Calculated properties

compound  system  theory  remark  result
HF2⁻ attack on Ge(OH)3-OH in aqueous solution with Ge–O bond cleavage  with 3 extra explicit water molecules and 1 M etchant, via an associative route  ωB97M-V/SMD//B3LYP-D4  this method missed its lab check  free energy of activation ΔG_act (25 °C, max. rise from reactants or any prior minimum) 26.3 kJ mol⁻¹; log10(k_Eyring/s⁻¹) per bond at 25 °C with 1 mol/L etchant 8.2; log k2 (Eyring, per bond, k2 in M⁻¹ s⁻¹, 25 °C, infinite dilution) 8.2
aqueous cleavage of the Si-O bond of Si(OH)3-OH by two HF  with 3 extra waters treated explicitly, 1 mol L⁻¹ preassembled etchant, via an associative path other than the lowest path identified  DLPNO-CCSD(T)/CBS//B3LYP-D4 plus ωB97M-V/SMD solvation  this method missed its lab check  free energy of activation ΔG_act (25 °C, max. rise from reactants or any prior minimum) 69.3 kJ mol⁻¹
aqueous cleavage of the Ge-Si bond of GeH-Si at a corner of a ten-atom cage cut from silicon and capped with H, as on a (111) face, with Si elsewhere (a cluster model of SiGe) by HF  3 extra explicit H2O, [etchant] = 1 M, direct route, no adduct  ωB97M-V/SMD//B3LYP-D4  this method missed its lab check; ωB97M-V's barriers for Ge and SiGe are far above those from measured etch rates  free energy of activation ΔG_act (25 °C, max. rise from reactants or any prior minimum) 184.1 kJ mol⁻¹; log10(k_Eyring/s⁻¹) per bond at 25 °C with 1 mol/L etchant -19.5; log k2 (Eyring, per bond, k2 in M⁻¹ s⁻¹, 25 °C, infinite dilution) -19.5
Si–C bond-breaking reaction of Si(OH)3-CH2SiH3 (a cluster modeling SiC or SiCO) with HF2⁻ in water  with 3 extra explicit water molecules and 1 M etchant, via an associative route  DLPNO-CCSD(T)/CBS//B3LYP-D4 plus ωB97M-V/SMD solvation  this method missed its lab check  free energy of activation ΔG_act (25 °C, max. rise from reactants or any prior minimum) 144.6 kJ mol⁻¹; log10(k_Eyring/s⁻¹) per bond at 25 °C with 1 mol/L etchant -12.5
aqueous cleavage of the Si-O bond of Si(OH)2-O in the ring Si(OH)2O(Si(OH)2O)3 (a cluster model of SiO2) by water  in pure water, 3 extra waters treated explicitly, associative pathway other than the most favorable one found  PBE0-D3(BJ)/SMD//B3LYP-D4  this method missed its lab check  free energy of activation ΔG_act (25 °C, max. rise from reactants or any prior minimum) 86.8 kJ mol⁻¹
H3O⁺-mediated In–O bond hydrolysis in InF2(H2O)–OIn(OH)2(H2O) (In2O3 cluster model) in aqueous solution  hydrolysis reaction, 3 additional explicit waters, etchant concentration 1 mol/L  ωB97M-V/SMD//B3LYP-D4  this method missed its lab check; the metal has fewer neighbors than in many solids, so may react far more easily than its film; the metal may hold too few waters; ωB97M-V's barriers on metals are below measured ones; forms with a further bridge, which can be much lower, were left out  free energy of activation ΔG_act (25 °C, max. rise from reactants or any prior minimum) 53.3 kJ mol⁻¹; log10(k_Eyring/s⁻¹) per bond at 25 °C with 1 mol/L etchant 3.5
the aqueous cleavage of the Si-N bond of Si(OH)3-NH2 (a cluster model of silicon nitride) by two HF  3 further explicit waters, etchant at 1 mol/L, its parts already together, associative path  PBE0-D3(BJ)/SMD//B3LYP-D4  this method missed its lab check; ωB97M-V's Si-N barriers are far below those from measured etch rates  free energy of activation ΔG_act (25 °C, max. rise from reactants or any prior minimum) 18.7 kJ mol⁻¹; log10 of the Eyring rate constant per bond (s⁻¹) at 25 °C and 1 M preassociated etchant 9.5
aqueous reaction Si(NH2)2F-NHSiH3 + NH2O⁻ (Si–N scission, SiN_x cluster model)  with 3 extra explicit water molecules and 1 M etchant, via an associative route other than the lowest route identified  ωB97M-V/C-PCM//B3LYP-D4  this method missed its lab check; ωB97M-V's Si-N barriers are far below those from measured etch rates  free energy of activation ΔG_act (25 °C, max. rise from reactants or any prior minimum) 69.2 kJ mol⁻¹
aqueous cleavage of the Sn-O bond of Sn(OH)3-OGa(OH)2(H2O) (a cluster model of an oxide of In, Ga, Zn or Sn, such as IGZO or ITO) by acid hydrolysis with H3O⁺  hydrolysis reaction, 3 additional explicit waters, etchant concentration 1 mol/L  ωB97M-V/C-PCM//B3LYP-D4  this method missed its lab check; the metal has fewer neighbors than in many solids, so may react far more easily than its film; the metal may hold too few waters; ωB97M-V's barriers on metals are below measured ones; forms with a further bridge, which can be much lower, were left out  free energy of activation ΔG_act (25 °C, max. rise from reactants or any prior minimum) 43.7 kJ mol⁻¹; log10(k_Eyring/s⁻¹) per bond at 25 °C with 1 mol/L etchant 5.1
acid hydrolysis of the Si–F bond in Si(SiH3)3–F (a cluster model of halogen-etched silicon) by H3O⁺ in aqueous solution  no further explicit waters, etchant at 1 mol/L, direct path with no adduct  ωB97M-V/SMD//B3LYP-D4  this method missed its lab check; with so few waters the separated reactants lie too high, so the etchant seems too reactive  free energy of activation ΔG_act (25 °C, max. rise from reactants or any prior minimum) 182.3 kJ mol⁻¹; log10(k_Eyring/s⁻¹) per bond at 25 °C with 1 mol/L etchant -19.1; log k2 (Eyring, per bond, k2 in M⁻¹ s⁻¹, 25 °C, infinite dilution) -19.1
aqueous reaction Si(NH2)2(OH)-NHSiH3 + HF2⁻ (Si–N scission, SiN_x cluster model)  with 3 extra explicit water molecules and 1 M etchant, via an associative route  r²SCAN-D4/SMD//B3LYP-D4  this method missed its lab check; probably overstates the barrier, as another protonated group would leave first; ωB97M-V's Si-N barriers are far below those from measured etch rates  free energy of activation ΔG_act (25 °C, max. rise from reactants or any prior minimum) 72.7 kJ mol⁻¹; log10(k_Eyring/s⁻¹) per bond at 25 °C with 1 mol/L etchant 0.1
H3O⁺-mediated Si–N bond hydrolysis in Si(NH2)3–N(CH3)SiH3 (SiCN cluster model) in aqueous solution  with 3 extra explicit water molecules and 1 M etchant, via an associative route  ωB97M-V/C-PCM//B3LYP-D4  this method missed its lab check; probably overstates the barrier, as another protonated group would leave first; ωB97M-V's Si-N barriers are far below those from measured etch rates  free energy of activation ΔG_act (25 °C, max. rise from reactants or any prior minimum) 69.2 kJ mol⁻¹; log10(k_Eyring/s⁻¹) per bond at 25 °C with 1 mol/L etchant 0.7